Si-N bond breaking by acid hydrolysis (H3O⁺, aqueous) in the SiF3-NHBH2 cluster model of SiBN (with 3 extra explicit water molecules and 1 M etchant, via an associative route) was studied in DLPNO-CCSD(T)/CBS//B3LYP-D4 plus ωB97M-V/SMD solvation (remark: this method missed its lab check; probably too high, as the hydronium must stay beside the bond), where its Gibbs energy of the third intermediate relative to the separated reactants (adduct, 25 °C) equals 48.3 kJ/mol, its Gibbs energy of the fourth transition state relative to the separated reactants (Si-N breaks and H transfer, 25 °C) equals 86.7 kJ/mol and its Gibbs energy of the product complex relative to the separated reactants (25 °C) equals 8.9 kJ/mol.